First-principles data

* bare β-Si3N4(10-10), Si atom (bonded to 4 Cl) of intact adsorbed SiCl4, coverage 0.76 per nm²: r2SCAN ΔSCF on r2SCAN+rVV10 geometries (remark: its lab check passed, but had no case like this; at best metastable, as a reacted form is lower) Si 2p3/2 XPS shift due to initial-state effects, measured from the substrate's own peak 2.72 eV
* amorphous HfO2 surface with OH at an areal density of 6.7 nm⁻², Si atom (in SiH2; bonded to 2 H, and to 2 O of the surface) of reacted SiH2 (turned into H3OSi (with OH from the slab, on O)), coverage 0.84 per nm²: r2SCAN ΔSCF on r2SCAN+rVV10 geometries (remark: not checked against measurements; one small patch, and a learned potential made the glass; other products may be lower) initial-state contribution to the Si 2p3/2 core-level shift relative to Si bonded to 2 H in gas-phase SiH2 -0.43 eV